Calculated properties

L21 VCo2Ga / PBEsol+SOC / density of states within about 0.2 eV of the Fermi level: 0.508 states/eV per atom / largest spin moment on one atom: 0.893 μB / largest orbital moment on one atom, in size: 0.021 μB
Pd2PtGa2 in C2, No. 5 / GGA-PBEsol / density of states within about 0.2 eV of the Fermi level: 0.202 states/eV per atom
Ca8Co in Fm-3m, No. 225, uniaxial [110] strain of +1.5%, laterally clamped / r2SCAN+rVV10 (remark: doubtful) / density of states within about 0.2 eV of the Fermi level: 0.755 states/eV per atom
TiSnS2Se2 in Cm, No. 8 / TM / density of states within about 0.2 eV of the Fermi level: 0.220 states/eV per atom
TiNbGa2As2 in P4mm, No. 99 / HSE / density of states within about 0.2 eV of the Fermi level: 0.362 states/eV per atom / shear modulus (Hill average): 62.06 GPa / Young's modulus (Hill average): 159.9 GPa / elastic constant C11: 212.5 GPa / elastic constant C12: 109.9 GPa / elastic constant C13: 65.08 GPa
PtFeNi4 in Pmmm, No. 47 / GGA-PBEsol / density of states within about 0.2 eV of the Fermi level: 0.993 states/eV per atom / spin polarisation near the Fermi level: -57.21 % / largest spin moment on one atom: 2.749 μB
NiPd2Co in I4/mmm / GGA-PBEsol / density of states within about 0.2 eV of the Fermi level: 1.276 states/eV per atom / mean Fermi velocity: 2.688 10⁵ m/s / spin polarisation near the Fermi level: -71.57 % / largest spin moment on one atom: 1.930 μB / magnetocrystalline anisotropy (positive for an easy axis): 0.010 meV/atom / magnetocrystalline anisotropy per volume (positive for an easy axis): 0.123 MJ/m³
SrCoS2 in P4/nmm, No. 129 / GGA-PBEsol / density of states within about 0.2 eV of the Fermi level: 0.626 states/eV per atom
NiCo3Ge3Si in R3, No. 146 / r²SCAN / density of states within about 0.2 eV of the Fermi level: 0.414 states/eV per atom
Ti3Ga4 in Immm, No. 71, +2% [100] uniaxial strain / r²SCAN / density of states within about 0.2 eV of the Fermi level: 0.501 states/eV per atom / energy relative to the unstrained cell: 1.979 meV/atom / uniaxial stress, positive in tension: 2.328 GPa
TaPCl in Cm, No. 8, -1% biaxial strain parallel to (001) / r2SCAN+D3(BJ) / density of states within about 0.2 eV of the Fermi level: 0.291 states/eV per atom / energy relative to the unstrained cell: 1.994 meV/atom / mean in-plane stress, positive in tension: -1.465 GPa
TaNi2 in Fd-3m, No. 227 / mBEEF / density of states within about 0.2 eV of the Fermi level: 1.407 states/eV per atom
La3Cu2Zn4 in C2/m, No. 12 / GGA-PBEsol / density of states within about 0.2 eV of the Fermi level: 0.766 states/eV per atom / shear modulus (Hill average): 24.12 GPa / Young's modulus (Hill average): 64.09 GPa / Poisson's ratio (Hill average): 0.329 / longitudinal speed of sound in a polycrystal: 3.640 km/s / transverse speed of sound in a polycrystal: 1.839 km/s
VNb3C2N2 in P3m1, No. 156 / vdW-DF3-opt2 / density of states within about 0.2 eV of the Fermi level: 0.594 states/eV per atom
PbSiAs2 in I-42d, No. 122, lattice fixed to that of CdSiAs2 / r²SCAN / density of states within about 0.2 eV of the Fermi level: 0.208 states/eV per atom
BiGaTe3 in R3m, No. 160, lattice fixed to that of BiSbTe3 / LAK / density of states within about 0.2 eV of the Fermi level: 0.693 states/eV per atom
NpP2 in P4/nmm, No. 129 / DFT-LDA / density of states within about 0.2 eV of the Fermi level: 1.946 states/eV per atom / spin polarisation near the Fermi level: 79.08 % / largest spin moment on one atom: 2.280 μB
Ta3Os in Pm-3n, +1.5% uniaxial strain along [110], other dimensions held / mBEEF / density of states within about 0.2 eV of the Fermi level: 0.571 states/eV per atom / energy relative to the unstrained cell: 4.496 meV/atom / uniaxial stress, positive in tension: 5.983 GPa
TaRuCo2 in I4/mmm, No. 139 / mBEEF / density of states within about 0.2 eV of the Fermi level: 0.688 states/eV per atom / mean Fermi velocity: 3.407 10⁵ m/s
V3Mo5 in Im-3m, No. 229 / DFT-LDA / density of states within about 0.2 eV of the Fermi level: 0.522 states/eV per atom
Ta2Mo5 in I4/mmm / HSE / density of states within about 0.2 eV of the Fermi level: 0.377 states/eV per atom
Lu2Mo2C3 in C2/m, -1.5% biaxial strain in the (001) plane / GGA-PBEsol / density of states within about 0.2 eV of the Fermi level: 0.283 states/eV per atom / energy relative to the unstrained cell: 7.632 meV/atom / mean in-plane stress, positive in tension: -5.977 GPa
Zr2MoGe2 in P4/mbm, on the lattice of Ti2MoGe2 / rMS-RPBEl / density of states within about 0.2 eV of the Fermi level: 0.276 states/eV per atom
NbNi in Pmma, No. 51, -1.2% [001] uniaxial strain / GGA-PBEsol / density of states within about 0.2 eV of the Fermi level: 1.105 states/eV per atom / mean Fermi velocity: 3.009 10⁵ m/s / energy relative to the unstrained cell: 1.292 meV/atom / uniaxial stress, positive in tension: -2.481 GPa